First-principles data

MnAl (space group Pm-3m), +0.75% uniaxial strain along [111]; CHGNet 0.3.0 (machine-learned potential); strain-induced change in total energy 0.242 meV per atom; uniaxial stress (tension positive) 0.741 GPa
HfCuCd (space group P6̄2m); v2-sregTM; density of states N(E) averaged over approximately EF ± 0.2 eV 0.700 states/eV per atom
BaAl₂TiO₆ (space group R3̄), R3̄ atomic arrangement with 33% mixed pairs; GGA-PBEsol; E − E(R3̄ order, 67% unlike pairs) 52.63 meV per atom
Cu₂HgSnSeS₂Te (space group Cm); PET-OMAD-S (machine-learned potential); polycrystalline shear modulus in the Voigt-Reuss-Hill approximation 18.96 GPa; VRH-averaged elastic modulus E 51.53 GPa; Hill-averaged Poisson ratio 0.359; polycrystalline longitudinal sound velocity 3.698 km/s; polycrystalline transverse sound velocity 1.735 km/s; elastic-constant Debye temperature TD 202.6 K
Pd2Si (space group P63/mmc); DFT-LDA; density of states N(E) averaged over approximately EF ± 0.2 eV 0.461 states/eV per atom
SnPtS2Te2 (space group P2/m), +1.2% biaxial strain in the (001) plane; rev-vdW-DF2; distance from platinum to the furthest atom in its first coordination sphere 2.718 Å; strain component in the direction normal to (001) -0.755 %
CsSnI₃ (space group Cmcm); GW (G0W0 from r²SCAN); calculated minimum vertical band gap 3.023 eV
Ir₇Al₃ (space group C2/m), +1% (010) biaxial strain; GGA-PBEsol; average volume per atom 14.0 Å³/atom
HfZr₂VN₄ (space group Cm), -1.5% axial strain in the [100] direction; GGA-PBEsol; magnetic moment 0.00 Bohr magnetons per atom
Cu2CdSnS3Se (space group Cm), Cm order with 67% unlike pairs; PET-OMAD-S (machine-learned potential); average volume per atom 21.5 Å³/atom
SrAuO₂ (space group R3̄m); HSE; average volume per atom 20.0 Å³/atom
Hf₃Nb₃N₄O₆ (space group Amm2); r²SCAN (remark: doubtful); E_form -2.50 eV/atom
Co₄InSn₂Sb (space group I4/mmm), keeping the Ag₄InSn₂Sb lattice; DFT-LDA; magnetic moment 0.44 Bohr magnetons per atom
TaNiGa (space group Cmcm); r²SCAN; lattice parameter a 3.968 Å; b 10.92 Å; lattice parameter c 3.921 Å; mass density 12.10 g/cm3; average nearest-neighbor distance ⟨dNN⟩ 2.517 Å; minimum first-shell distance around Ta 2.573 Å
C₁₇H₂₂B₁₀ (space group P1̄), at 2 GPa; TASK; harmonic mean of the directional hole effective masses 3.713 m_e
VC (space group Cmcm), keeping the VB lattice; AM05; calculated band gap 0.00 eV [experiment: unstrained VC (NaCl type, Fm-3m): band gap 0 eV (a metal, no gap)]